Computed values

Compound & Symmetry & Case & Functional & On-site force constant (stiffest axis, with all other atoms held) [eV/Å²] & On-site force constant (middle axis, with all other atoms held) [eV/Å²] & On-site force constant (softest axis, with all other atoms held) [eV/Å²] \\
\hline
4H-CSi & P63mc & C-site N paired with Si-site P, 4H polytype, charge 0, Cs symmetry, atom: the defect's N, with 3 Si as neighbours & r2SCAN & 28.7 & 28.0 & 10.4 \\